Computed values

crystal & symmetry & case & functional & result \\
\hline
Ag$_8$SF$_6$ & R$\bar{3}$, #148 & - & DFT-HSE06 & hole Fermi surface complexity factor (HSE06) 3.0; smallest principal hole effective mass (HSE06) 1.56 m0; maximum effective mass of holes over all directions with the HSE06 hybrid functional 1.66 m0; min[E$_{VB1}$(k) − E$_{VB2}$(k)] for the top two valence bands near the VBM (HSE06) 0.33 eV; assured p-type complexity factor at the HSE06 level 2.7; assured HSE06 hole DOS effective mass 3.15 m0 \\
ordered ZnIn$_{0.75}$Al$_{0.25}$PTe & R3m, #160 & carriers: both & DFT-HSE06 & hole Fermi surface complexity factor (HSE06) 1.2; assured p-type complexity factor at the HSE06 level 1.2; min[E$_{VB1}$(k) − E$_{VB2}$(k)] for the top two valence bands near the VBM (HSE06) 0.13 eV; heavier-carrier mean m* from HSE06 0.35 m0 \\
Na$_2$ThAs$_2$ & P$\bar{3}$m1, #164 & - & DFT-HSE06 & hole Fermi surface complexity factor (HSE06) 2.7; smallest principal hole effective mass (HSE06) 0.40 m0; maximum effective mass of holes over all directions with the HSE06 hybrid functional 4.42 m0; min[E$_{VB1}$(k) − E$_{VB2}$(k)] for the top two valence bands near the VBM (HSE06) 0.21 eV; assured p-type complexity factor at the HSE06 level 2.5; assured HSE06 hole DOS effective mass 1.01 m0 \\
Mg$_2$ZnBN$_3$ & P6$_3$/mmc, #194 & - & DFT-HSE06 & hole Fermi surface complexity factor (HSE06) 3.2; smallest principal hole effective mass (HSE06) 0.59 m0; min[E$_{VB1}$(k) − E$_{VB2}$(k)] for the top two valence bands near the VBM (HSE06) 0.00 eV; assured p-type complexity factor at the HSE06 level 3.2; assured HSE06 hole DOS effective mass 1.95 m0 \\
Ag$_3$HgVO$_4$ & R3m, #160 & - & DFT-HSE06 & hole Fermi surface complexity factor (HSE06) 4.8; smallest principal hole effective mass (HSE06) 0.90 m0; maximum effective mass of holes over all directions with the HSE06 hybrid functional 7.25 m0; min[E$_{VB1}$(k) − E$_{VB2}$(k)] for the top two valence bands near the VBM (HSE06) 0.07 eV; assured p-type complexity factor at the HSE06 level 4.8; assured HSE06 hole DOS effective mass 5.44 m0 \\
MgHfO$_2$ & R3m, #160 & - & DFT-HSE06 & hole Fermi surface complexity factor (HSE06) 6.9; smallest principal hole effective mass (HSE06) 0.37 m0; assured p-type complexity factor at the HSE06 level 6.9; assured HSE06 hole DOS effective mass 2.01 m0 \\
LiSi$_2$C$_2$ & R$\bar{3}$m, #166 & - & DFT-HSE06 & hole Fermi surface complexity factor (HSE06) 7.6; smallest principal hole effective mass (HSE06) 0.15 m0; maximum effective mass of holes over all directions with the HSE06 hybrid functional 3.18 m0; min[E$_{VB1}$(k) − E$_{VB2}$(k)] for the top two valence bands near the VBM (HSE06) 0.97 eV; assured p-type complexity factor at the HSE06 level 7.6; assured HSE06 hole DOS effective mass 1.58 m0 \\
Al2GeSe & I-42d & - & DFT-HSE06 & hole Fermi surface complexity factor (HSE06) 6.2; smallest principal hole effective mass (HSE06) 0.56 m0; maximum effective mass of holes over all directions with the HSE06 hybrid functional 0.83 m0; min[E$_{VB1}$(k) − E$_{VB2}$(k)] for the top two valence bands near the VBM (HSE06) 0.03 eV; assured p-type complexity factor at the HSE06 level 1.9; assured HSE06 hole DOS effective mass 1.48 m0 \\